Calculated properties

calcium palladium antimonide CaPd3Sb in Imma by r²SCAN -> reflectivity at 450 nm 52 %, reflectivity at 550 nm 57 %, reflectivity at 633 nm 59 %, reflectivity at 650 nm 60 %